Calculated properties

HNSr<sub>2</sub> [#160], cell parameters taken from Ba<sub>2</sub>NH
functional: HSE06 hybrid DFT
calculated minimum vertical band gap: 2.760 eV

GeO<sub>4</sub>Ti [#65]
functional: r2SCAN meta-GGA
modulus of rigidity (Hill average): 132.8 GPa
modulus of elasticity (Hill average): 336.5 GPa
Poisson's ratio ν<sub>H</sub> in the Hill approximation: 0.267
polycrystalline longitudinal sound velocity: 9.010 km/s
polycrystalline transverse sound velocity: 5.082 km/s